{"formula": "free-standing Hf0.5Zr0.5O2 slab (parent phase: monoclinic P21/c, orientation: (001), cation layers: 6)", "case": "Hf and Zr in alternate planes, 2×1 cell, bare, doped with 2 Nd for Hf and 1 O vacancy per 53 Å² cell, dopants in the second cation layer at the face with the lower vacuum level before doping", "xc": "PBEsol on r2SCAN+rVV10 geometries", "remark": "the same calculation in r2SCAN+rVV10 missed its lab check; the doped film is only metastable; includes a move of the O vacancy to the surface", "segregation energy from the film center, negative if favorable [eV per Nd]": 0.066}